Simulation summary

Compound; Case; Method; Remark; ΔE_ads (negative means binding) [eV]
BF3 on fluorinated α-Al2O3(0001) with 15.3 bridging F/nm²; undissociated, 0.73 molecules/nm²; HSE06-D3//r2SCAN+rVV10; not checked against measurements; -0.20